Simulation summary

## CuO3Pd (P-1, no. 2)
r2SCAN results
electron effective mass at 22° from the a axis: 2.1 m_0
electron effective mass along a direction 21° from [001]: 2.9 m_0
effective electron mass at 3° to the b* axis: 10 m_0

## GeN6Sr7 (Pbcn, no. 60)
r2SCAN results
electron mass parallel to the b-axis: 0.30 m_0
effective electron mass in the c direction: 0.32 m_0
conduction-band effective mass along a: 0.34 m_0

## ErLi4Se8Y3 (R-3m, no. 166)
r2SCAN results
in-plane electron effective mass m*_ab: 0.47 m_0
effective electron mass in the c direction: 0.60 m_0

## Br5LiPbRb2 (Cmc2_1, no. 36)
r2SCAN+rVV10 results
conduction-band effective mass along a: 0.31 m_0
effective electron mass in the c direction: 1.9 m_0

## SbBO3 (P-1)
r2SCAN+rVV10 results
electron m* at 16° relative to [11−1]: 0.82 m_0
electron m* at 21° relative to [1−10]: 1.1 m_0
electron m* at 4° relative to [011]: 2.9 m_0

## Ba4O9Pt3 (P1, no. 1)
r2SCAN results
effective mass of electrons at an angle of 24° to the normal of the (100) plane: 1.4 m_0
effective electron mass at 16° to the b* axis: 4.6 m_0
electron m* at 19° relative to [111]: 6.1 m_0

## KO8ScSe2 (C2/m, no. 12)
r2SCAN results
electron mass parallel to the b-axis: 0.72 m_0
conduction-band effective mass along a: 1.2 m_0

## Nb2NdO8Pr (I-4, no. 82)
r2SCAN results
in-plane electron effective mass m*_ab: 1.9 m_0
effective electron mass in the c direction: 19 m_0

## CoCuS4Sn (Imma, no. 74)
r2SCAN results
electron mass parallel to the b-axis: 0.63 m_0
conduction-band effective mass along a: 0.72 m_0
effective electron mass in the c direction: 0.79 m_0

## Se5Tl5U (C2/m, no. 12)
r2SCAN+rVV10 results
electron mass parallel to the b-axis: 1.3 m_0
electron effective mass at 2° from the a axis: 6.1 m_0
effective electron mass at 2° to the ab-plane normal: 41 m_0

## Br4ORbV (C2, no. 5)
r2SCAN+rVV10 results
electron effective mass along a direction 6° from [001]: 1.8 m_0
electron mass parallel to the b-axis: 12 m_0
effective mass of electrons at an angle of 6° to the normal of the (100) plane: 14 m_0

## O8P2RaTi (C2/m, no. 12)
r2SCAN results
electron mass parallel to the b-axis: 1.1 m_0
electron m* at 3° relative to [10−1]: 17 m_0
electron effective mass along [101]: 19 m_0

## C14H18N12NiO8 (P-1, no. 2)
r2SCAN+rVV10 results
electron m* at 9° relative to [01−1]: 5.0 m_0
effective mass of electrons at an angle of 9° to the normal of the (100) plane: 9.5 m_0
electron m* at 8° relative to [011]: 23 m_0

## Cs4La3S8Y (R-3m, no. 166)
r2SCAN+rVV10 results
in-plane electron effective mass m*_ab: 0.59 m_0
effective electron mass in the c direction: 0.66 m_0

## Li2NpPbS4 (P2/m, no. 10)
r2SCAN results
electron mass parallel to the b-axis: 3.2 m_0

## BiLiO4Pd2 (P4/nmm, no. 129)
r2SCAN results
in-plane electron effective mass m*_ab: 0.45 m_0
effective electron mass in the c direction: 0.56 m_0